Simulation summary

r2SCAN+rVV10 run on clean α-Al2O3(0001) surface, surface O atom (bonded to 2 Al, and to Si of the adsorbate; 0.2 Å above the adsorbate-free surface's top heavy atom) beside reacted SiH4 (split into SiH3 (on Al and O) and H (on Al)), coverage 0.73 per nm² (remark: other products may be lower) finished: shortest bond length O-Al = 1.87 Å, longest bond length O-Al = 1.94 Å, bond length O-Si (to the adsorbate) = 1.70 Å